DFT results

The reaction Ru(cymene)(chd·H)* + H2 → Ru(chd·H)(H2)* + cymene on β-Si3N4(0001) with 6.0 OH and 6.0 NH per nm², carrying the product of O-H* + Ru(cymene)(chd) → O-Ru(cymene)(chd·H)* (cell footprint 1.50 nm², gas pressure set to 10 Pa) was studied in transition-state theory on ωB97M-V//r²SCAN+rVV10 (remark: not checked against measurements; a lower path may exist; from a constrained structure, not a true saddle; the slab has a lower form; with estimated vibrations), where its log10 of net reaction events per site per second at 150 °C, disregarding competing reactions equals -12.9, its log10 of net reaction events per site per second at 250 °C, disregarding competing reactions equals -9.5, its log10 of net reaction events per site per second at 350 °C, disregarding competing reactions equals -7.2 and its log10 of net reaction events per site per second at 450 °C, disregarding competing reactions equals -5.5. Within transition-state theory on HSE06-D3(BJ)//r²SCAN+rVV10, the reaction Ru(tmm)(CO)3 → RuC7H6O3* (in which the surface's O-H bond parts; Ru(tmm)(CO)3 = tricarbonyl(trimethylenemethane)ruthenium) on hydroxylated (0001) surface of hexagonal La$_2$O$_3$ with 10.0 OH groups per nm² (cell footprint 1.20 nm², gas pressure set to 10 Pa) (remark: r2SCAN+rVV10 missed its lab check on sticking probabilities; includes a rearrangement of the surface; the slab has a lower form; the surface has many forms, and lower ones may exist) is found to have an Arrhenius activation energy at 250 °C, relative to the adsorbed state of 0.68 eV, a log10(k/s⁻¹) from the adsorbed state at 250 °C of 5.3 and a log10 of forward reaction events per site per second at 250 °C, disregarding the reverse reaction of 0.2.